First-principles data

Ta5Nb2N7 (No. 187); PET-OMAD-S (machine-learned potential); C44: 184.0 GPa; isotropic Poisson ratio (VRH): 0.238
molybdenum diphosphide (No. 36), Mo-site Li (Li_Mo), 1-in-12 replacement; r2SCAN; substitution energy E_sub: 2.27 eV
Ta3W (No. 123); r2SCAN+D3(BJ)-ATM+SOC (remark: doubtful); mixing energy relative to W and Ta in the Im-3m structure: -38.40 meV atom⁻¹
KLiS (No. 194); HSE06; average volume per atom: 22.8 Å³ per atom
TiMnTe4 (No. 164), neutral vacancy on the Ti sublattice (V_Ti), 24-atom host supercell, chemical potentials taken from the elemental phases; r2SCAN+rVV10; formation enthalpy: 3.84 eV
SrLa5In6 (No. 71); N12; calculated E_g: 0.00 eV
(11-20) Mg2Cd3S4Se surface (No. 160), 8.2 Å thick film; HSE06; avg. NN distance r_NN: 2.450 Å; vertical distance between the film's topmost and bottommost nuclei: 7.001 Å; smallest interatomic separation: 2.375 Å
cubic Pt3Al, Pt-site Sn (Sn_Pt), 1-in-24 replacement; SevenNet-0 (machine-learned potential); substitution energy E_sub: 0.17 eV
CaCu4Zn2 (No. 139); PBEsol; E_f: -0.12 eV per atom
In4Al2P3Sb3 (R3); TPSS (remark: doubtful: it includes the strain energy of another functional's geometry); E_f: -0.11 eV per atom
SrNi4O8 (R-3m), N substituting for O (site 2 of 2), 1 in 16; PBEsol; D(E) averaged from about 0.4 eV below to about 0.4 eV above E_F: 0.527 states/eV per atom; spin polarization ratio near the Fermi energy: 39.04 %; M_tot per cell: 2.916 μB; maximum atom-resolved spin moment: 0.880 μB
In3O4 (No. 141); r2SCAN; D(E) averaged from about 0.4 eV below to about 0.4 eV above E_F: 0.191 states/eV per atom